Formula; Symmetry; Case; Method; Remark; Surface energy σ [J m-2]
orthorhombic SrBaGeSi3; Pnma, no. 62; (100)-oriented surface; r²SCAN; -; 0.6
tetragonal SnZnCuAgTe4; I-4, no. 82; (213)-oriented surface; r2SCAN+rVV10; -; 0.5
hexagonal Al6Co3ScSi2; P6/mmm, no. 191; (10-11)-oriented surface; r²SCAN; -; 1.0
trigonal Sn16Au4Pd11Os; P-3m1, no. 164; (10-10)-oriented surface; r²SCAN; -; 0.9
CoGa2Al6; P-62m; (0001) surface, no spin; r²SCAN; -; 0.9
cubic Lu4Ge3; I-43d, no. 220; (100)-oriented surface; r²SCAN; -; 1.4
hexagonal SnGeTeSe; P6_3mc, no. 186; (10-10)-oriented surface; r²SCAN; -; 0.3
CaSc7V7O28(SO4); Cm; (100) surface; r²SCAN; -; 0.8
MgTa2O6; P-31m; (0001) surface; r²SCAN; -; 0.6
orthorhombic CrICl; Pmmn, no. 59; (012)-oriented surface; r2SCAN+rVV10; -; 0.1
tetragonal CuLaSb2; P4/nmm, no. 129; (102)-oriented surface; PBEsol; -; 0.9
rhombohedral SnTe3; R-3m, no. 166; (10-14)-oriented surface; r²SCAN; -; 0.1
tetragonal AuPdCs2I5; P4/mmm, no. 123; (102)-oriented surface, another cut; r²SCAN; perhaps lowered by a distortion; 0.1
Hf3TiTe2; P4mm; (001) surface; r2SCAN+D4; -; 0.2
cubic AlBeCo2; Fm-3m, no. 225; (110)-oriented surface, no spin; PBEsol; -; 2.8
cubic Ni2WTa3N; Fd-3m, no. 227; (311)-oriented surface, no spin; r²SCAN; -; 3.2